cubic S3SeZn4 in P-43m, cubic, interstitial platinum (Pt_i), chemically ordered alloy by r2SCAN meta-GGA → distance from the Pt atom to its nearest neighbour, S (charge +2) 2.46 Å, distance from the Pt atom to its nearest neighbour, S (charge +1) 2.24 Å, distance from the Pt atom to its nearest neighbour, S (charge 0) 2.29 Å